1. NH2/NH-terminated β-Si3N4(0001) (6.0 NH2/nm², 6.0 NH/nm²), etch step (*N)2(*NH)SiBr + HF(g) + H2O(g) → (*N)2SiBrF···*NH2 + H2O(g) (HF adding across the Si-N back bond (to *NH), with H2O as the proton's relay), 1.50 nm² cell: r2SCAN+rVV10 (remark: this method missed its lab check on barriers; other bonds change too; the product isn't quite the equation's) Ea,rev (from adsorbed products) 2.29 eV
2. fluorinated α-Al2O3(1-102), with 8.2 terminal F and 8.2 bridging F per nm², etch step *AlF3 + HF(g) → *AlF3-F + H (on 1 O) (HF splitting its H-F bond), 1.22 nm² cell: RPBE//r2SCAN+rVV10 (remark: not checked against measurements; a higher saddle may lie on the way; a lower path may exist; a surface atom is also pulled from its site; other bonds change too; the product isn't quite the equation's; the saddle covers only a later part of the step; the saddle covers only part of the step; the surface is metastable, as it has a lower form) energy barrier for the reverse reaction 2.85 eV
3. Cl-covered Ge(111), reaction SiH3(g) + Cl* → SiH3Cl(g) (abstraction by a radical) at a surface Ge atom, 1.25 nm² cell: r2SCAN+rVV10 (remark: this method missed its lab check on barriers; its electronic state is in doubt) Ea,rev (from adsorbed products) 1.31 eV, overall energy barrier including desorption (largest rise from any state to a later one) 0.31 eV
4. Si(001) surface covered with Si4O5N2, Si dangling bond (backed by three Si, a centre of the Pb family) near the interface, 0.9 Å into the Si from interface 1, total charge 0, reaction: Si-H + HF → Si-F + H2: RPBE (remark: one path at one site in one model; not checked against measurements) barrier height for the reverse reaction 1.79 eV
5. hydroxylated α-cristobalite SiO2(101) with 4.9 single silanols per nm², etch step (*NH)3SiF + HCl(g) → (*NH)2SiClF + *NH2 (HCl breaking the Si-N back bond; NH in place of three of the site's O neighbours), 1.63 nm² cell: rev-vdW-DF2//r2SCAN+rVV10 (remark: r2SCAN+rVV10 missed its lab check on barriers; a higher saddle may lie on the way; the saddle covers only a later part of the step; the saddle covers only part of the step) reverse activation energy from an intermediate 0.19 eV
6. O vacancy near the interface of nitrided SiO2 on Si(001), 0.2 Å into the amorphous SiO2 from interface 1, total charge 0, reaction: Si-Si + H2 → Si-H + H-Si: HSE06 (remark: one path at one site in one model; an end point may not be fully relaxed; more than one step, with one saddle converged; not checked against measurements) barrier height for the reverse reaction 1.87 eV
7. otherwise adsorbate-free Si0.5Ge0.5(001) 2×1 surface, epitaxially strained to Si (−2.0%), reaction GeH2* → GeH* + H* (decomposition of an adsorbed fragment; the group's H moves to a surface Ge atom that is bonded to its site) bridging neighbouring atoms of two dimers in one row (Si and Si), 2.36 nm² cell: RPBE//r2SCAN+rVV10 (remark: r2SCAN+rVV10 missed its lab check on barriers; a state with two lone dangling bonds may have a lower, spin-polarized form; one random arrangement of the alloy; other bonds change too) activation energy for the back reaction 0.95 eV
8. near-interface oxygen vacancy in a-Al2O3/a-InGaZn4O7, 6.7 Å into the amorphous InGaZn4O7 from interface 2, total charge 0, reaction: the O vacancy + H2 → 2 H on its cations: HSE06 (remark: one path at one site in one model; the products have a lower arrangement; not checked against measurements) barrier height for the reverse reaction 0.97 eV, ΔE = E_final − E_initial -0.15 eV
9. Nb(110) bearing 3.3 terrace Cl per nm², etch step *NbO + *Cl → NbOCl(g) (the Nb is an adatom, and takes Cl from the terrace), 1.23 nm² cell: rev-vdW-DF2//r2SCAN+rVV10 (remark: not checked against measurements) reverse activation barrier relative to the adsorbed products 0.23 eV
10. Si dangling bond back-bonded to two Si atoms and one O atom near the interface of a Si(001)/SiO2/Al-doped HfO2 stack, 0.5 Å into the Si from interface 1, the upper (001) face of Si against SiO2, total charge 0, reaction: Si• + H2 → Si-H + H: r2SCAN+rVV10 (remark: one path at one site in one model; the end is hardly a minimum; the same calculation in HSE06 missed its lab check) barrier height for the reverse reaction 0.01 eV, ΔE = E_final − E_initial 0.87 eV
11. trivalent silicon defect (neighbors: 2 Ge + 1 O) near the interface of Si-lattice-matched strained Si0.75Ge0.25(001) with a HfO2-on-SiO2 dielectric, 0.4 Å into the Si0.75Ge0.25 from interface 4, the lower (001) face of Si0.75Ge0.25 against SiO2, total charge 0, reaction: Si-H + HF → Si-F + H2: HSE06 (remark: one path at one site in one model; an end point may not be fully relaxed; the products have a lower arrangement; not checked against measurements) barrier height for the reverse reaction 2.59 eV
12. near-interface Ga dangling bond with three As back-bonds at HfO2/GaAs(110), 1.0 Å into the GaAs from interface 1, the upper (110) face of GaAs against HfO2, total charge 0, reaction: Ga• + H2 → Ga-H + H: r²SCAN (remark: one path at one site in one model; the H2 is bound to the site; the released atom ends up bonded, not free; the products have a lower arrangement; not checked against measurements) barrier height for the reverse reaction 0.41 eV, ΔE = E_final − E_initial 0.31 eV
13. three-coordinated Ge defect (2 × Ge, 1 × O neighbors) near the interface of Ge(001) with Al2O3, 0.3 Å into the Ge from interface 2, the lower (001) face of Ge against Al2O3, total charge 0, reaction: Ge• + H2 → Ge-H + H: r2SCAN+rVV10 (remark: one path at one site in one model; the released atom ends up bonded, not free; an end point may not be fully relaxed; more than one step, with one saddle converged; not checked against measurements) barrier height for the reverse reaction 0.62 eV
14. OH-terminated 4H-SiC(0001) (one OH per surface Si atom), etch step (*C)3Si(OH) + H2O(g) → (*C)2Si(OH)2 + *CH (H2O breaking the Si-C back bond), 0.98 nm² cell: rev-vdW-DF2//r2SCAN+rVV10 (remark: r2SCAN+rVV10 missed its lab check on barriers; a higher saddle may lie on the way; on the hexagonally stacked one of this polytype's two terraces; the saddle covers only a later part of the step; the saddle covers only part of the step) energy barrier for the reverse reaction 1.11 eV
15. Si(111):H with one H per top Si, etch step (*Si)GeI3 + H(g) → *Si• + GeHI3(g) (H• breaking the last Ge-Si back bond, from the Ge side), 1.15 nm² cell: HSE06-D3(BJ)//r2SCAN+rVV10 (remark: this method missed its lab check on barriers; its electronic state is in doubt; semilocal DFT tends to lower or remove radicals' barriers) reverse activation barrier relative to the adsorbed products 1.02 eV, overall barrier including desorption (largest rise from any state to a later one) 0.72 eV
16. near-interface Ga dangling bond backed by three N, SiO2 on the polar faces of GaN, 0.7 Å into the GaN from interface 1, the Ga face, (0001), of GaN against SiO2, total charge 0, reaction: Ga-H + HF → Ga-F + H2: r²SCAN (remark: one path at one site in one model; the H2 is bound to the site; an end point may not be fully relaxed; more than one step, with one saddle converged; the path dips below its end; not checked against measurements) barrier height for the reverse reaction 0.95 eV
17. near-interface C dangling bond with three Si neighbours in SiO2 on the polar 4H-SiC surfaces, 0.8 Å into the 4H-SiC from interface 2, the C face, (000-1), of 4H-SiC against SiO2, total charge 0, reaction: C-F + H2O → C-OH + HF: RPBE (remark: one path at one site in one model; an end point may not be fully relaxed; not checked against measurements) barrier height for the reverse reaction 4.17 eV
18. near-interface oxygen vacancy in a-HfO2/a-InGaZnO4, 6.7 Å into the amorphous InGaZnO4 from interface 2, total charge +2, reaction: H in the O vacancy + H on a nearby anion → the vacancy + H2: HSE06 (remark: one path at one site in one model; not checked against measurements) barrier height for the reverse reaction 0.02 eV
19. clean GaAs(001)-c(4×4)β, reaction PH2C(CH3)3(g) → PHC(CH3)3* + H* (dissociative adsorption) at the two atoms of one dimer (bare As and bare As), the dimer is the middle one of its block, 1.28 nm² cell: RPBE//r2SCAN+rVV10 (remark: r2SCAN+rVV10 missed its lab check on barriers; other bonds change too) activation energy for the back reaction 0.45 eV
20. O vacancy near the interface of a-Al2O3 on In2O3(001) in the bixbyite (Ia-3) structure, 4.7 Å into the bixbyite In2O3 from interface 1, total charge 0, reaction: the O vacancy + H2 → 2 H on its cations: HSE06 (remark: one path at one site in one model; an end point may not be fully relaxed; not checked against measurements) barrier height for the reverse reaction 1.40 eV
21. clean bixbyite In2O3(111), ligand transfer O* + BBr3 → O-BBr2* + Br*, which hands Br to a top In atom (originally bonded to 5 O), 1.78 nm² cell: rev-vdW-DF2//r2SCAN+rVV10 (remark: not checked against measurements; a higher saddle may lie on the way; the barrier may be largely the molecule's release from another site; the ligand ends on another atom; the saddle covers only a later part of the step; the saddle covers only part of the step) energy barrier for the back reaction 0.03 eV
22. bare monoclinic HfO2(001), etch step *OH + *OH → *O + H2O(g) (H2O forming from OH and a neighbouring OH; once the site has reacted with 2 HBr), 1.06 nm² cell: r2SCAN+rVV10 (remark: not checked against measurements; the initial surface may have a lower form; the product is barely a minimum; the surface is metastable, as it has a lower form) reverse activation barrier relative to the adsorbed products 0.00 eV
23. fluorinated anatase TiO2(101), with 5.2 terminal F and 5.2 bridging F per nm², etch step *TiF2 + HF(g) → *TiF2-F + H (on 1 F) (HF splitting its H-F bond), 1.16 nm² cell: HSE06-D3(BJ)//r2SCAN+rVV10 (remark: not checked against measurements; other bonds change too; the product isn't quite the equation's) energy barrier for the reverse reaction 0.85 eV
24. clean (010)-oriented α-MoO3 slab, ligand transfer O* + BBr3 → O-BBr2* + Br*, which hands Br to a top Mo atom (originally bonded to 6 O), 1.29 nm² cell: RPBE//r2SCAN+rVV10 (remark: not checked against measurements; a higher saddle may lie on the way; the saddle covers only part of the step; the slab may be too thin) energy barrier for the back reaction 0.20 eV